Calculated properties

MgPbO3 (R3c)
functional: MACE-MPA-0 (machine-learned potential)
lowest q = 0 optical phonon frequency ν_opt (minus sign if imaginary): 118.0 1/cm

WC-type tantalum(III) nitride
functional: DFT-PBEsol
lowest q = 0 optical phonon frequency ν_opt (minus sign if imaginary): 532.6 1/cm

SnGeO₂ (Cmc2₁), under 1.5 GPa pressure
functional: rev-vdW-DF2
cell volume per atom: 15.8 Å^3/atom

B2 HfPt
functional: DFT-PBE
remark: without LO-TO splitting
top zone-centre optical mode: 99 1/cm

sodium nitrite (NaNO₂) (Imm2), under uniaxial strain of -0.8% in the [010] direction
functional: CHGNet 0.3.0 (machine-learned potential)
remark: doubtful: it relaxed to a cell whose proportions differ from the given one's by over 8%
lowest q = 0 optical phonon frequency ν_opt (minus sign if imaginary): -52.90 1/cm

NaMgP (P6₃mc), +2.25% (0001) biaxial strain, out-of-plane dimension fixed
functional: HSE06@PBE
calculated lowest direct band-gap energy E_dir: 1.660 eV

YGa₂AlO₆ (R3)
functional: DFT-PBEsol
cell volume per atom: 10.4 Å^3/atom

SnPbSSe, nanosheet, +2.25% equibiaxial in-plane strain
functional: HSE06@PBE
calculated lowest direct band-gap energy E_dir: 1.258 eV